Pd2Ni (P-1) | DFT (PBEsol) | DOS within ~0.4 eV of E$_F$: 1.535 states/eV per atom | degree of spin polarisation around E$_F$: -47.68 % | maximum atom-resolved spin moment: 0.895 μ_B